Computed values

compound	symmetry	system	functional	remark	result
MgO	Fm-3m	B on Mg's site next to B on Mg's site, charge 0, C2 symmetry	r2SCAN meta-GGA	the structure may be metastable in r2SCAN	minimum B-O bond distance at the defect site 1.492 Å; 2nd smallest bond length r(B–O) at the defect centre 1.493 Å; total spin magnetic moment 0 μ_B
Si2N2O	Cmc21, orthorhombic	complex of B replacing Si and a missing N atom, C1 geometry, q = 0	RPBE at r²SCAN's lattice	-	B-O bond distance at the defect site 1.393 Å